Computed values

At the DFT (LDA) level, Mn₂Pd₃Cu (space group P4/mmm) shows a net spin moment of 0.00 μB/atom.

At the DFT (r2SCAN) level, YMnCoGe₂ (space group F222) shows a net spin moment of 0.98 μB/atom.

At the WC level, Fe₃N₂ (space group I4/mmm) ([100] axis strained uniaxially by -0.75%) (remark: not the ground state) shows a net spin moment of 0.00 μB/atom.

At the DFT (LDA) level, Sc₂TiAl (space group Fm3̄m) shows a net spin moment of 0.61 μB/atom.

At the WC level, AgCuF₆ (space group P312) (shear strain of +3.6% between the [112̄0] and [11̄00] directions) shows a net spin moment of 0.00 μB/atom.

According to DFT (LDA), Mn₃GaC (space group Pm3̄m) has a net spin moment of 1.13 μB/atom. In experiments on it, the saturation moment per atom is 0.852 μB (cubic perovskite, ferromagnetic cubic phase).

According to DFT (r2SCAN), MnCd₃Te₄ (space group P4̄3m) (remark: not the ground state) has a net spin moment of 0.62 μB/atom.

At the LDA (VWN) level, EuLaZn3In (space group P3m1) shows a net spin moment of 1.18 μB/atom.

According to r2SCAN+rVV10, Fe₂Pt₃Mn (space group C2/m) (remark: not the ground state) has a net spin moment of 1.92 μB/atom.

At the LC-ωPBE level, K₂YCoO₄ (space group Pm) shows a net spin moment of 0.00 μB/atom.

At the BLYP level, SrMoF₆ (space group P312) (+1.6% biaxial (112̄0) strain at constant perpendicular cell length) shows a net spin moment of 0.25 μB/atom.

According to DFT (PBEsol), NbFePt2 (space group P4/mmm) (on the lattice of NbZnPt2) has a net spin moment of 0.25 μB/atom.

According to OFR2, FeNi2HgN (space group P4/mmm) (on the lattice of FeNi2ZnN) (remark: doubtful: a control may not isolate what it is meant to, or may not be quite as described) has a net spin moment of 0.44 μB/atom.

According to PBEsol+SOC, CoPdNi₄ (space group F4̄3m) (remark: doubtful) has a net spin moment of 0.76 μB/atom.

At the vdW-DF-C09 level, MnNi₂Al (space group Fm3̄m) shows a net spin moment of 1.00 μB/atom.

According to DFT (PBEsol), CoPtAl2 (space group P21) has a net spin moment of 0.15 μB/atom.